When CdTe (F-43m) with Na on 6.25% of the Cd sites (9.0×10²⁰ cm⁻³) (periodic array of neutral dopants, at the undoped r2SCAN+rVV10 lattice, no spin-orbit coupling) is calculated with LAK on r²SCAN geometries (remark: the same calculation in HSE06 missed its lab check), the calculated bandgap shift of the undoped host with the same number of holes and a uniform compensating background is 0.014 eV, the absorption-edge upshift ΔE (undoped host + jellium, same hole concentration p) is 0.385 eV, the m*_h,opt of the undoped host at matched carrier density with jellium compensation is 0.649 m₀ and the unscreened plasma energy E_p of the host crystal with the same hole density compensated by jellium instead of dopant ions is 1.39 eV.